First-principles data

ordered Zn0.5Cd0.5SnPAs (space group No. 5)
functional: HSE06 hybrid DFT
average bond length from Cd to its 4 closest atoms: 2.602 angstrom
average bond length from Zn to its 4 closest atoms: 2.458 angstrom

MgCd2HgSeTe3 (space group Cm)
functional: r2SCAN meta-GGA
average bond length from Cd to its 4 closest atoms: 2.788 angstrom
average bond length from Hg to its 4 closest atoms: 2.805 angstrom

Mg2CdSe3 (space group No. 9)
functional: DFT (PBEsol)
average bond length from Cd to its 4 closest atoms: 2.634 angstrom

MgZnCdGe3As6 (space group P1)
functional: r2SCAN meta-GGA
average bond length from Cd to its 4 closest atoms: 2.596 angstrom